We ran DFT (r2SCAN) on Ni2Pt (Cmcm, #63) and found that its shear modulus of elasticity is 92 GPa and its Young's modulus is 244 GPa. We ran DFT (r2SCAN) on Ni6RuZn (Fm-3m, #225) and found that its shear modulus of elasticity is 93 GPa and its Young's modulus is 243 GPa. We ran DFT (r2SCAN) on Ta2Sb (P4/nmm, #129) and found that its shear modulus of elasticity is 37 GPa and its Young's modulus is 92 GPa. When RbNiIO6 (P312, #149) is calculated with r²SCAN+U, the shear modulus of elasticity is 31 GPa and the Young's modulus is 80 GPa. When Li2Ba4Si4O12Te (I-42m, #121) is calculated with DFT (r2SCAN), the shear modulus of elasticity is 32 GPa and the Young's modulus is 82 GPa. When CsFe4Al7O17 (P63/mmc, #194) is calculated with r²SCAN+U, the shear modulus of elasticity is 65 GPa and the Young's modulus is 171 GPa. We ran r²SCAN+rVV10 on Cu2HfI6 (P21/c, #14) and found that its shear modulus of elasticity is 8 GPa and its Young's modulus is 19 GPa. We ran DFT (r2SCAN) on GeSi39C40 (P3m1, #156) and found that its shear modulus of elasticity is 199 GPa and its Young's modulus is 461 GPa. We ran DFT (r2SCAN) on Pa2AlC (P63/mmc) and found that its shear modulus of elasticity is 29 GPa and its Young's modulus is 78 GPa. We ran DFT (r2SCAN) on Hf3TaRu4 (Im-3m, #229) and found that its shear modulus of elasticity is 100 GPa and its Young's modulus is 261 GPa. We ran r²SCAN+rVV10 on RbSiF5 (Cm, #8) and found that its shear modulus of elasticity is 4 GPa and its Young's modulus is 11 GPa. When RbKBa4O5 (P2/m) is calculated with r²SCAN+rVV10, the shear modulus of elasticity is 23 GPa and the Young's modulus is 56 GPa. When Mg5TeSe3S (P3m1, #156) is calculated with DFT (r2SCAN), the shear modulus of elasticity is 44 GPa and the Young's modulus is 108 GPa. We ran DFT (r2SCAN) on Be2GeO4 (P-1, #2) and found that its shear modulus of elasticity is 85 GPa and its Young's modulus is 219 GPa. When CsHf10RhZn3Bi4 (P4mm, #99) is calculated with r²SCAN+rVV10, the shear modulus of elasticity is 26 GPa and the Young's modulus is 69 GPa. When CdZn2S3 (Cc, #9) is calculated with r²SCAN+rVV10, the shear modulus of elasticity is 27 GPa and the Young's modulus is 73 GPa. We ran DFT (r2SCAN) on AgMg2ScTe4 (I-42m, #121) and found that its shear modulus of elasticity is 10 GPa and its Young's modulus is 28 GPa. When Rb2MgAlGe2 (P-4m2, #115) is calculated with DFT (r2SCAN), the shear modulus of elasticity is 13 GPa and the Young's modulus is 31 GPa. We ran DFT (r2SCAN) on Ba7Sr6Hg(O2)14 (P-1, #2) and found that its shear modulus of elasticity is 34 GPa and its Young's modulus is 88 GPa. When Ta3Mo (Fm-3m, #225) is calculated with DFT (r2SCAN), the shear modulus of elasticity is 64 GPa and the Young's modulus is 175 GPa. We ran DFT (r2SCAN) on Li2AcPt3 (P6/mmm, #191) and found that its shear modulus of elasticity is 45 GPa and its Young's modulus is 118 GPa. When Ta3RhGe2C (Fd-3m, #227) is calculated with DFT-PBEsol, the shear modulus of elasticity is 122 GPa and the Young's modulus is 314 GPa. We ran DFT (r2SCAN) on Tl2Nb4O11 (P21/m, #11) and found that its shear modulus of elasticity is 18 GPa and its Young's modulus is 48 GPa. We ran DFT (r2SCAN) on Ni2Pd5 (P-3, #147) and found that its shear modulus of elasticity is 66 GPa and its Young's modulus is 176 GPa. We ran DFT (r2SCAN) on Al2TeO6 (Pnma, #62) and found that its shear modulus of elasticity is 87 GPa and its Young's modulus is 214 GPa. When Ba5Si4O8Cl10 (P-3m1) is calculated with DFT (r2SCAN), the shear modulus of elasticity is 14 GPa and the Young's modulus is 35 GPa. We ran DFT (r2SCAN) on Ba3NTe (Cmcm) and found that its shear modulus of elasticity is 11 GPa and its Young's modulus is 28 GPa. When YSc3Rh4Te4 (P-43m, #215) is calculated with r²SCAN+rVV10, the shear modulus of elasticity is 53 GPa and the Young's modulus is 138 GPa. When SrAl4O6 (P-31c, #163) is calculated with DFT (r2SCAN), the shear modulus of elasticity is 94 GPa and the Young's modulus is 231 GPa. When AgAl4O7 (C2/m, #12) is calculated with DFT (r2SCAN), the shear modulus of elasticity is 83 GPa and the Young's modulus is 214 GPa. We ran r²SCAN+rVV10 on Pb3CdS4 (R-3m, #166) and found that its shear modulus of elasticity is 27 GPa and its Young's modulus is 72 GPa. We ran DFT (r2SCAN) on Na2BeSiSe4 (C2, #5) and found that its shear modulus of elasticity is 15 GPa and its Young's modulus is 39 GPa.